Calculated properties

- trigonal ZrS2 in #164, 1T, shear along [1-100] on (0001), with the other stress components fully relaxed: r2SCAN+rVV10 (remark: the indices depend on the axes' setting, which may be turned 180° about c from the usual one) small-strain shear modulus 10 GPa